* Cu2HgSnSe3Te (Cm, No. 8), -1% biaxial strain in the (010) plane: PBEsol frequency of the lowest Γ-point optical mode (negative values denote imaginary frequencies) 33.26 cm⁻¹
* K2MgGeTe4 (I-42m, No. 121): LDA (remark: doubtful: it includes the strain energy of another functional's geometry) enthalpy of formation -0.7 eV per atom
* Hf3AuCu2 (P4/mmm, No. 123): SevenNet-l3i5 (machine-learned potential) frequency of the lowest Γ-point optical mode (negative values denote imaginary frequencies) 51.30 cm⁻¹
* Y2Au2Sn (Immm): PBEsol (remark: without LO-TO splitting) top zone-centre optical mode 173 cm⁻¹
* WRu2Ni (P4/mmm), -2% uniaxial strain along [001]: r2SCAN-L cell volume per atom 13 Å³ per atom
* ordered MgS0.25Se0.75 (Pm-3m, No. 221), at 3 GPa: PBEsol (remark: without LO-TO splitting) top zone-centre optical mode 268 cm⁻¹
* I3BrCl4 (Pm, No. 6): PET-OMat-S+D3(BJ) (machine-learned potential) cell volume per atom 35 Å³ per atom
* Pb3SnSeTe3 (P4/mmm, No. 123), +3% biaxial strain in the (001) plane: optB88-vdW strain energy 20.05 meV per atom, mean in-plane stress σ_∥ (positive = tensile) 2.843 GPa